1. fluorinated (001) surface of monoclinic HfO2 with a bridging F coverage of 7.6 nm⁻², C atom (bonded to 2 H, C and Zn) of intact adsorbed ZnEt2, coverage 0.95 per nm²: r2SCAN+rVV10 (remark: one of several forms of this termination; the surface is metastable, as it has a lower form) shortest C–H bond length 1.09 Å, maximum C–H bond length 1.10 Å, C-C bond distance 1.53 Å, interatomic distance between bonded C and Zn atoms 1.94 Å, height above the topmost non-hydrogen atom of the adsorbate-free surface 2.7 Å
2. lone N adatom on the dehydroxylated, siloxane-reconstructed α-quartz SiO2(0001) surface: transition-state theory on rev-vdW-DF2 (remark: the same calculation in r2SCAN+rVV10 missed its lab check on barriers; the adatom is metastable, as it's lower once it enters or rearranges the surface; the prefactor is assumed, and may be tenfold off; only a scale, as the barrier is under 3 kT) Γ_hop per path in the second easiest direction at 25 °C 3.3e+12 s⁻¹, Γ_hop per path in the second easiest direction at 100 °C 4.7e+12 s⁻¹, Γ_hop per path in the second easiest direction at 250 °C 7.6e+12 s⁻¹, Γ_hop per path in the second easiest direction at 400 °C 1.1e+13 s⁻¹